substitutional W on the Ru site at the Σ7(321)[-111] symmetric tilt grain boundary in CsCl-type RuAl, with 1.0 solute atoms per square nanometre / RPBE (remark: not checked against measurements) / segregation energy from the same sort of site in bulk RuAl (negative if bound) (most stable site) -0.57 eV